1. Ti4C3(20-1) surface [C2/m]: PBEsol work function Φ 4.19 eV
2. SnZnCu2Se3S [P1]: HSEsol calculated energy band gap 1.00 eV; vs experiment: Cu2ZnSn(S0.25Se0.75)4 (alloy, kesterite, I-4): optical gap = 1.1 eV (film, solar cell absorber, S/(S+Se) ratio by EDS, external quantum efficiency)
3. La2NI2(11-23) surface [R-3m]: r²SCAN+rVV10 surface formation energy 0.24 J m-2
4. Nb2Se2S [P21/m]: r2SCAN V/N 19.9 Å3/atom
5. NbBiBa2O6 [R-3]: r2SCAN (remark: with spin-orbit coupling) signed distance to the hull of all other phases (positive above) 35 meV/atom
6. W2CuDyO8 [P-1]: r2SCAN V/N 12.8 Å3/atom
7. FeYSi3 [I4mm]: r2SCAN theoretical density 4.86 g/cc, signed distance to the hull of all other phases (positive above) 51 meV/atom, atomisation energy per atom 5.04 eV per atom, DOS(E_F) 0.38 per eV per atom
8. Al8Fe3 [C2/c]: r2SCAN average vacancy-set energy 1.30 eV
9. IrCr7Nd8O24 [P-1]: r²SCAN+U (remark: 4f levels left out) calculated energy band gap 1.95 eV
10. Ag(C4H6N2S)(NO3) [P21/c]: r²SCAN+rVV10 V/N 10.7 Å3/atom
11. TaAu2 [Immm]: r2SCAN magnetic moment per atom 0.00 μB/atom
12. CoMo2B2 [Immm]: r2SCAN magnetic moment per atom 0.00 μB/atom